First-principles data

At the r2SCAN+rVV10 level, a NdAlO₃ (0001) [R3̄c]/BeO (0001)A [P6₃mc] junction, fit 2 shows an ideal work of separation (W_sep) of 2.79 J m-2, a shortest film–substrate distance of 1.51 Å and an interfacial dipole energy of 1.50 eV. At the r2SCAN+rVV10 level, a Ti₅Si₄ (101) [P4₁2₁2]/AlF₃ (011̄2) [R3̄c] junction (remark: this method failed a lab check: work of separation) shows an ideal work of separation (W_sep) of 1.14 J m-2.